Simulation summary

When Ga₂Ag₂Y₅ (space group #64) is calculated with r²SCAN, the mean net atomic charge of Y from Bader analysis is 1.54 e, the mean net atomic charge of Ag from Bader analysis is -1.85 e and the mean net atomic charge of Ga from Bader analysis is -2.00 e.
When Cu₂AgPS₄ (space group #31) is calculated with r²SCAN, the mean net atomic charge of Ag from Bader analysis is 0.46 e, the mean net atomic charge of Cu from Bader analysis is 0.56 e, the mean net atomic charge of P from Bader analysis is 1.31 e and the mean net atomic charge of S from Bader analysis is -0.72 e.
When Ni₂Y₂Ge₃ (space group #63) is calculated with r²SCAN, the mean net atomic charge of Y from Bader analysis is 1.63 e, the mean net atomic charge of Ni from Bader analysis is -0.35 e and the mean net atomic charge of Ge from Bader analysis is -0.86 e.
When AmNaBO₃ (space group #12) is calculated with r²SCAN, the mean net atomic charge of Na from Bader analysis is 0.87 e, the mean net atomic charge of Am from Bader analysis is 1.57 e, the mean net atomic charge of B from Bader analysis is 2.37 e and the mean net atomic charge of O from Bader analysis is -1.60 e.
When CuMgNiF6 (space group P42nm) is calculated with r²SCAN+U, the mean net atomic charge of Cu from Bader analysis is 1.48 e, the mean net atomic charge of Mg from Bader analysis is 1.80 e, the mean net atomic charge of Ni from Bader analysis is 1.51 e and the mean net atomic charge of F from Bader analysis is -0.80 e.
We ran r²SCAN on Al₂Ga₃Sc (space group #65) and found that its mean net atomic charge of Sc from Bader analysis is 1.37 e, its mean net atomic charge of Ga from Bader analysis is -0.77 e and its mean net atomic charge of Al from Bader analysis is 0.46 e.
We ran r²SCAN on InCoY₂ (space group #123) and found that its mean net atomic charge of Y from Bader analysis is 1.45 e, its mean net atomic charge of Co from Bader analysis is -1.59 e and its mean net atomic charge of In from Bader analysis is -1.31 e.
When Zn₂Cu₃Ni (space group #12) is calculated with r²SCAN, the mean net atomic charge of Ni from Bader analysis is -0.24 e, the mean net atomic charge of Cu from Bader analysis is -0.05 e and the mean net atomic charge of Zn from Bader analysis is 0.19 e.